Simulation summary

| Formula | System | Functional | Remark | Result |
|---|---|---|---|---|
| amorphous MoO3 slab with a surface OH density of 4.1 per nm², modeling the native oxide on molybdenum | reaction Ru(tmm)(CO)3 → Ru(tmm)(CO)2* + CO (Ru(tmm)(CO)3 = tricarbonyl(trimethylenemethane)ruthenium) at a full inhibitor layer of ethanol (bound by EtOH + OH* → C2H5O* + H2O; 3.4 per nm²), surface cell area 1.46 nm², p = 10 Pa | transition-state theory on r2SCAN+rVV10 | not checked against measurements; a structure isn't fully relaxed; from a constrained structure, not a true saddle; one patch of a glass that a learned potential made; with estimated vibrations | base-10 logarithm of the per-site net rate in s⁻¹ at 150 °C, assuming no competing reactions -13.4; base-10 logarithm of the per-site net rate in s⁻¹ at 250 °C, assuming no competing reactions -10.8; base-10 logarithm of the per-site net rate in s⁻¹ at 350 °C, assuming no competing reactions -9.0 |
| Ru (0001), bare | reaction Ru(EtCp)2 → C14H17Ru* + H* (by C-H scission; Ru(EtCp)2 = bis(ethylcyclopentadienyl)ruthenium) at a full inhibitor layer of FC6H4NH2 (bound by FC6H4NH2 → C6H5NF* + ½ H2; 2.5 per nm²), surface cell area 1.57 nm², p = 10 Pa | transition-state theory on rev-vdW-DF2//r2SCAN+rVV10 | not checked against measurements; assumes that the H is carried off; with estimated vibrations | base-10 logarithm of the per-site net rate in s⁻¹ at 150 °C, assuming no competing reactions -6.2; base-10 logarithm of the per-site net rate in s⁻¹ at 250 °C, assuming no competing reactions -5.4; base-10 logarithm of the per-site net rate in s⁻¹ at 350 °C, assuming no competing reactions -4.7 |
| clean TiN(100) surface | reaction Ru(tmm)(CO)3 → Ru(tmm)(CO)2* + CO* (Ru(tmm)(CO)3 = tricarbonyl(trimethylenemethane)ruthenium) at a full inhibitor layer of diethyl disulfide (bound by Et2S2 → 2 C2H5S*; 2.8 per nm²), less one molecule per cell,, surface cell area 1.78 nm², p = 10 Pa | transition-state theory on r2SCAN+rVV10 | not checked against measurements; a higher saddle may lie on the way; no saddle was found; other bonds change too; the product can fall back, so it assumes a further step that takes 1 s; the products lie above the transition state; with estimated vibrations | base-10 logarithm of the per-site net rate in s⁻¹ at 150 °C, assuming no competing reactions -21.9; base-10 logarithm of the per-site net rate in s⁻¹ at 250 °C, assuming no competing reactions -20.3; base-10 logarithm of the per-site net rate in s⁻¹ at 350 °C, assuming no competing reactions -19.2 |
| monoclinic HfO2(-111) chlorinated to 2.3 Cl/nm² at terminal sites and 6.9 Cl/nm² at bridging sites | reaction Cl* + aniline → NHPh* + HCl, surface cell area 1.31 nm², p = 10 Pa | transition-state theory on ωB97M-V//r2SCAN+rVV10 | r2SCAN+rVV10 missed its lab check on sticking probabilities; a lower path may exist; includes the strain of a crowded layer; the saddle may be that of another motion | base-10 logarithm of the per-site net rate in s⁻¹ at 150 °C, assuming no competing reactions -12.1; base-10 logarithm of the per-site net rate in s⁻¹ at 250 °C, assuming no competing reactions -10.1; base-10 logarithm of the per-site net rate in s⁻¹ at 350 °C, assuming no competing reactions -8.7; base-10 logarithm of the per-site net rate in s⁻¹ at 450 °C, assuming no competing reactions -7.7 |
| W native oxide, modeled as a-WO3 with 4.1 OH/nm² | reaction O-H* + MoO2Cl2 → O-MoO2Cl* + HCl at a full inhibitor layer of 3-hexyne (bound by hexyne + H* → C6H11*; 2.7 per nm²), less one molecule per cell,, surface cell area 1.46 nm², p = 10 Pa | transition-state theory on HSE06-D3(BJ)//r2SCAN+rVV10 | not checked against measurements; one patch of a glass that a learned potential made; the top may be a constrained point on the way into the layer; with estimated vibrations | base-10 logarithm of the per-site net rate in s⁻¹ at 250 °C, assuming no competing reactions 0.3; base-10 logarithm of the per-site net rate in s⁻¹ at 400 °C, assuming no competing reactions 0.1; base-10 logarithm of the per-site net rate in s⁻¹ at 550 °C, assuming no competing reactions 0.0 |
| Cu (111), bare | reaction RuO4 → RuO3* + O* at a full inhibitor layer of 1-octanethiol (bound by OctSH → C8H17S* + ½ H2; 6.1 per nm²), surface cell area 1.48 nm², p = 10 Pa | transition-state theory on rev-vdW-DF2//r2SCAN+rVV10 | not checked against measurements; from a constrained structure, not a true saddle; the top may be a constrained point on the way into the layer; with estimated vibrations | base-10 logarithm of the per-site net rate in s⁻¹ at 150 °C, assuming no competing reactions -21.2; base-10 logarithm of the per-site net rate in s⁻¹ at 250 °C, assuming no competing reactions -17.0; base-10 logarithm of the per-site net rate in s⁻¹ at 350 °C, assuming no competing reactions -14.1 |
| amorphous SiO2 surface bearing 4.1 OH groups per nm² | reaction [C4H12NSi]* + Mo(MeCp)(CO)2(NO) → [C4H12NSi]Mo(MeCp)(CO)(NO)* + CO (Mo(MeCp)(CO)2(NO) = dicarbonyl(methylcyclopentadienyl)(nitrosyl)molybdenum) at a full inhibitor layer of bis(dimethylamino)dimethylsilane (bound by SiMe2(NMe2)2 + H* → SiC4H12N* + C2H7N; 2.1 per nm²), surface cell area 1.45 nm², p = 10 Pa | transition-state theory on ωB97M-V//r2SCAN+rVV10 | not checked against measurements; an unconfirmed saddle; one patch of a glass that a learned potential made; the slab has a lower form; with estimated vibrations | base-10 logarithm of the per-site net rate in s⁻¹ at 150 °C, assuming no competing reactions -13.5; base-10 logarithm of the per-site net rate in s⁻¹ at 250 °C, assuming no competing reactions -11.2; base-10 logarithm of the per-site net rate in s⁻¹ at 350 °C, assuming no competing reactions -9.5 |
| W (110), bare | reaction Si(OH)(OtBu)3 → Si(OtBu)3* + OH* (Si(OH)(OtBu)3 = tris(tert-butoxy)(hydroxy)silane) at a full inhibitor layer of butanethiol (bound by BuSH → C4H9S* + ½ H2; 6.1 per nm²), less one molecule per cell,, surface cell area 1.48 nm², p = 10 Pa | transition-state theory on optB88-vdW//r2SCAN+rVV10 | not checked against measurements; a surface atom is drawn up, over an unknown barrier; from a constrained structure, not a true saddle; its electronic state is in doubt; the final products' energy is unknown; the reference layer relaxed to a lower form; with estimated vibrations | base-10 logarithm of the per-site net rate in s⁻¹ at 150 °C, assuming no competing reactions -78.8; base-10 logarithm of the per-site net rate in s⁻¹ at 250 °C, assuming no competing reactions -64.6; base-10 logarithm of the per-site net rate in s⁻¹ at 350 °C, assuming no competing reactions -54.9 |
| Mo(110), with half a layer of O in threefold hollows (2×1) | reaction [C4H9S]* + Hf(NMe2)4 → NMe2* + [C4H9S]Hf(NMe2)3 (Hf(NMe2)4 = tetrakis(dimethylamido)hafnium) at a full inhibitor layer of butanethiol (bound by BuSH → C4H9S* + ½ H2; 5.0 per nm²), less one molecule per cell,, 1.82 nm² cell, gas at 10 Pa | transition-state theory on r2SCAN+rVV10 | not checked against measurements; a higher saddle may lie on the way; an inhibitor lifts off the surface, over an unknown barrier; from a constrained structure, not a true saddle; the reference layer relaxed to a lower form; the separated products may be too high; with estimated vibrations | base-10 logarithm of the per-site net rate in s⁻¹ at 150 °C, assuming no competing reactions -38.1; base-10 logarithm of the per-site net rate in s⁻¹ at 250 °C, assuming no competing reactions -32.3; base-10 logarithm of the per-site net rate in s⁻¹ at 350 °C, assuming no competing reactions -28.3 |